Simulation summary

compound  case  method  remark  Ir 4f7/2 XPS peak position on a Fermi-referenced binding-energy scale calibrated with one measured line [eV]  iridium 4f7/2 core-electron binding energy shift (ΔCEBE) from the same level in the substrate [eV]
Ir(111), with a quarter layer of O in fcc hollows (2×2)  Ir atom (bonded to H and 9 C) of intact adsorbed (1,3-cyclohexadiene)(methylcyclopentadienyl)iridium, coverage 0.98 per nm²  RPBE ΔSCF on r2SCAN+rVV10 geometries  its lab check passed, but had no case like this; less sure for a transition metal in a compound  61.86  1.06